1. tetragonal Ga2AlP2As [#139]: GFN1-xTB (tight binding) C44 20.72 GPa, Poisson's ratio ν_H in the Hill approximation 0.339, isotropic aggregate V_P 5.078 km/s, isotropic aggregate V_S 2.507 km/s, Debye temperature (elastic) 319.6 K
2. rhombohedral YClAt2 [#160]: HSE06+D3 volumetric mass density 6.160 g/cm³, ⟨d_NN⟩ 3.063 Å, lattice parameter along the a axis 4.642 Å, unit cell dimension c 23.59 Å, ⟨d_NN⟩ (Y site, 3-fold coordination) 2.680 Å
3. tetragonal Cd4MnSe4Te [#82]: PET-OMat-S (machine-learned potential) Hill shear modulus 13.90 GPa, Young's modulus (Voigt–Reuss–Hill average) 37.59 GPa, C11 57.74 GPa, C12 32.57 GPa, C13 37.12 GPa, C33 53.18 GPa
4. triclinic C8H7BrO2 [#2], at 4 GPa: HSE06+D3(BJ) (remark: doubtful: the cell isn't fully relaxed) average electron effective mass 5.43 mₑ